Calculated properties

At the PET-OMAD-S (machine-learned potential) level, lithium osmate (space group R-3c) (+3% biaxial strain in the (0001) plane, other dimensions held) shows a strain energy of 20.67 meV per atom and an average in-plane normal stress (+ tensile, − compressive) of 10.68 GPa.
At the CHGNet 0.3.0 (machine-learned potential) level, rocksalt lead monotelluride (space group Fm-3m) (-2.4% uniaxial strain along [001]) shows a strain energy of 0.802 meV per atom and a uniaxial stress (+ tensile, − compressive) of -0.342 GPa.
According to CHGNet 0.3.0 (machine-learned potential), ZrHfCN (space group Cm) (+3% biaxial strain in the (010) plane) has a strain energy of 20.97 meV per atom and an average in-plane normal stress (+ tensile, − compressive) of 9.059 GPa.
According to SevenNet-l3i5 (machine-learned potential), RuCo5 (space group Amm2) (+3% biaxial strain in the (100) plane, other dimensions held) has a strain energy of 26.52 meV per atom and an average in-plane normal stress (+ tensile, − compressive) of 11.45 GPa.
According to DFT-r2SCAN, SiGe (space group P-6m2) (-0.8% biaxial strain in the (0001) plane) has a strain energy of 1.884 meV per atom and an average in-plane normal stress (+ tensile, − compressive) of -1.796 GPa.
At the MEAM (force field) level, Pt7Ni (space group P2/m) (+2% biaxial strain in the (001) plane, other dimensions held) shows a strain energy of 20.31 meV per atom and an average in-plane normal stress (+ tensile, − compressive) of 10.46 GPa.
According to PET-OMat-S (machine-learned potential), CoNiGeSi (space group P21) (-1% biaxial strain in the (100) plane) has a strain energy of 1.734 meV per atom and an average in-plane normal stress (+ tensile, − compressive) of -2.373 GPa.
According to DFT-PBEsol, Ge7Si (space group P3m1) (+3% biaxial strain in the (0001) plane, other dimensions held) has a strain energy of 20.93 meV per atom and an average in-plane normal stress (+ tensile, − compressive) of 4.627 GPa.
According to PET-MAD-S 1.6 (machine-learned potential), dolomite-type MgCdC2O6 (space group R-3) (-0.5% biaxial strain in the (0001) plane) has a strain energy of 0.367 meV per atom and an average in-plane normal stress (+ tensile, − compressive) of -1.159 GPa.
According to DFT-PBE, Al2AsSb (space group R3m) (-1.5% biaxial strain in the (0001) plane) has a strain energy of 4.966 meV per atom and an average in-plane normal stress (+ tensile, − compressive) of -1.973 GPa.
At the PET-OMAD-S (machine-learned potential) level, A15 Nb3Au (+4.5% uniaxial strain along [110]) shows a strain energy of 13.22 meV per atom and a uniaxial stress (+ tensile, − compressive) of 5.655 GPa.
At the MACE-MPA-0 (machine-learned potential) level, B2 iron monoaluminide (+2% biaxial strain in the (110) plane) shows a strain energy of 8.474 meV per atom and an average in-plane normal stress (+ tensile, − compressive) of 5.403 GPa.
At the PET-OMAD-S (machine-learned potential) level, TiW3C2N2 (space group P3m1) (+1.6% uniaxial strain along [1-100]) shows a strain energy of 3.896 meV per atom and a uniaxial stress (+ tensile, − compressive) of 7.660 GPa.
At the DFT-PBE level, Sn3Bi2 (space group Pn-3m) (+3% uniaxial strain along [111]) shows a strain energy of 0.378 meV per atom and a uniaxial stress (+ tensile, − compressive) of 0.085 GPa.
At the DFT-PBE level, wurtzite zinc monosulfide (-3.6% biaxial strain in the (11-20) plane) shows a strain energy of 21.41 meV per atom and an average in-plane normal stress (+ tensile, − compressive) of -4.536 GPa.
According to PET-OMAD-S (machine-learned potential), 8H-SiC (space group P63mc) (+1% uniaxial strain along [1-100], other dimensions held) has a strain energy of 1.532 meV per atom and a uniaxial stress (+ tensile, − compressive) of 4.650 GPa.